Calculated properties

Ta4Mo [R-3m], (0001) surface, 9.4 Å film | HSE06 (remark: doubtful: it includes the strain energy of another functional's geometry) | surface energy: 3.6 J/m2
Al1 Co1 Ti1(100) surface [Cmcm, orthorhombic], d$_{slab}$ = 7.7 Å | MACE-MPA-0 (machine-learned potential) | surface energy: 2.1 J/m2
LaCoC [P21/c], (010) surface, 6.2 Å film | r²SCAN+rVV10 | surface energy: 1.6 J/m2
S4 Sn1 Y5(100) surface [I4/m, tetragonal], d$_{slab}$ = 13.3 Å | r2SCAN | surface energy: 0.8 J/m2
As3 Cd2 K1 Mg2(11$\bar{2}$0) surface [R$\bar{3}$m, rhombohedral], d$_{slab}$ = 4.4 Å | LDA (remark: doubtful: it includes the strain energy of another functional's geometry) | surface energy: 0.6 J/m2
PbVAsO6 [P312], (11-20) surface, 7.5 Å film | SevenNet-0 (machine-learned potential) | surface energy: 0.5 J/m2
PdCu8 [I4/mmm], (100) surface, 7.6 Å film | SevenNet-0 (machine-learned potential) | surface energy: 1.5 J/m2
Ga5 Mo1 Sc2(100) surface [I4mm, tetragonal], d$_{slab}$ = 15.3 Å | PBEsol | surface energy: 1.5 J/m2
LiAg3Cl4 [I-42m], (100) surface, 11.6 Å film | r²SCAN+D4+SOC (remark: doubtful: it includes the strain energy of another functional's geometry) | surface energy: 0.4 J/m2
P1 S4 Sc5(001) surface [Immm, orthorhombic], d$_{slab}$ = 9.1 Å | HSE06 (remark: doubtful: it includes the strain energy of another functional's geometry) | surface energy: 1.1 J/m2
Co1 P1 Te1(010) surface [P2$_{1}$/c, monoclinic], d$_{slab}$ = 5.8 Å | r2SCAN | surface energy: 1.0 J/m2
Al3 Ga2 O8(100) surface [C2/m, monoclinic], d$_{slab}$ = 13.5 Å | HISS (remark: doubtful: it includes the strain energy of another functional's geometry) | surface energy: 1.2 J/m2
Al1 La6 Te2(10$\bar{1}$0) surface [P$\bar{6}$2m, hexagonal], d$_{slab}$ = 7.5 Å | PBEsol | surface energy: 0.8 J/m2
As2 Ni8 Sn1(100) surface [P$\bar{1}$, triclinic], d$_{slab}$ = 8.2 Å | vdW-DF3-opt1 (remark: doubtful: it includes the strain energy of another functional's geometry) | surface energy: 1.6 J/m2
Co1 Fe3(100) surface [P4/nmm, tetragonal], d$_{slab}$ = 5.6 Å | SevenNet-l3i5 (machine-learned potential) | surface energy: 2.7 J/m2
SrIn8 [I4/mmm], (100) surface, 19.6 Å film | HSE06 (remark: doubtful: it includes the strain energy of another functional's geometry) | surface energy: 0.4 J/m2